First-principles data

orthorhombic Zn₂Ba in Imma, #74, biaxially strained by -3% in the (001) plane, cell otherwise fixed; PBE; mean distance to the nearest neighbour: 2.851 Å; shortest distance from Ba to its first shell of neighbours: 3.497 Å; longest distance from Ba to its first shell of neighbours: 4.421 Å
monoclinic AlGaO₃ in Cm, #8, uniaxial [100] strain of +4.5%, laterally clamped; PBE; mean distance to the nearest neighbour: 1.862 Å; shortest distance from Al to its first shell of neighbours: 1.802 Å; longest distance from Al to its first shell of neighbours: 2.078 Å
orthorhombic Sn₃Ti₂O₁₀ in Cmmm, #65, under +4.5% shear between [001] and [010]; PBE; mean distance to the nearest neighbour: 2.000 Å; shortest distance from Sn to its first shell of neighbours: 2.059 Å; longest distance from Sn to its first shell of neighbours: 2.124 Å
tetragonal Ti₂HfSr₃O₉ in P4/mmm, #123, uniaxial [001] strain of +2.4%, laterally clamped; r2SCAN; mean distance to the nearest neighbour: 2.149 Å; shortest distance from O to its first shell of neighbours: 1.968 Å; longest distance from O to its first shell of neighbours: 2.133 Å
O3-type CrNaO₂, lattice parameters set to NaMoO₂ values; PBEsol; mean distance to the nearest neighbour: 2.101 Å; mean distance from the Cr site to its 6 nearest neighbours: 1.986 Å
tetragonal SnGeSi₁₄ in P4̄2m, #111, uniaxial [100] strain of -4.5%, laterally clamped; PBEsol; mean distance to the nearest neighbour: 2.339 Å; shortest distance from Ge to its first shell of neighbours: 2.350 Å; longest distance from Ge to its first shell of neighbours: 2.350 Å
IrCu in P-6m2, -2.25% uniaxial strain along [1-100], other dimensions held; PBEsol; mean distance to the nearest neighbour: 2.610 Å; shortest distance from Cu to its first shell of neighbours: 2.610 Å; longest distance from Cu to its first shell of neighbours: 2.655 Å
orthorhombic Al₄AgNi₃ in Cmmm, #65, biaxially strained by +1.5% in the (001) plane, cell otherwise fixed; PBEsol; mean distance to the nearest neighbour: 2.552 Å; shortest distance from Ni to its first shell of neighbours: 2.521 Å; longest distance from Ni to its first shell of neighbours: 3.181 Å
monoclinic VPO₅ in C2/m, #12, under +1.5% shear between [010] and [100]; PBEsol; mean distance to the nearest neighbour: 1.551 Å; shortest distance from O to its first shell of neighbours: 1.541 Å; longest distance from O to its first shell of neighbours: 1.567 Å
orthorhombic HgZn₂CdSe₂Te₂ in Cmm2, #35, under +4.5% shear between [010] and [100]; r2SCAN; mean distance to the nearest neighbour: 2.584 Å; shortest distance from Cd to its first shell of neighbours: 2.658 Å; longest distance from Cd to its first shell of neighbours: 2.811 Å
tetragonal ZnCdO₂ in P4̄m2, #115, lattice parameters set to MgZnO₂ values; PBE; mean distance to the nearest neighbour: 1.953 Å; mean distance from the Cd site to its 4 nearest neighbours: 2.100 Å
Co2Si-type Ni₂Ge, under +4.5% shear between [010] and [001]; PBE; mean distance to the nearest neighbour: 2.376 Å; shortest distance from Ge to its first shell of neighbours: 2.356 Å; longest distance from Ge to its first shell of neighbours: 2.823 Å
CrPSe₄, nanosheet, in-plane strain: -2.4%, biaxial; PBEsol; mean distance to the nearest neighbour: 2.257 Å; height between the outermost atoms: 3.945 Å; shortest distance from Se to its first shell of neighbours: 2.188 Å; longest distance from Se to its first shell of neighbours: 2.503 Å
orthorhombic BiPb₁₁ in Pmm2, #25, uniaxial [001] strain of +1.6%, laterally clamped; PBEsol (remark: doubtful: the k-mesh, or the interpolation on it, may be too coarse); mean distance to the nearest neighbour: 3.469 Å; shortest distance from Bi to its first shell of neighbours: 3.478 Å; longest distance from Bi to its first shell of neighbours: 3.579 Å
tetragonal Nb₂ZrCN₂ in I4/mmm, #139, biaxially strained by +3% in the (110) plane, cell otherwise fixed; PBEsol; mean distance to the nearest neighbour: 2.214 Å; shortest distance from N to its first shell of neighbours: 2.247 Å; longest distance from N to its first shell of neighbours: 2.341 Å
MoWS₄, nanosheet, in-plane uniaxial ε = +1.5%, ⊥ shortest lattice translation, other dimensions kept constant; PBE; mean distance to the nearest neighbour: 2.420 Å; height between the outermost atoms: 3.117 Å; shortest distance from S to its first shell of neighbours: 2.419 Å; longest distance from S to its first shell of neighbours: 2.437 Å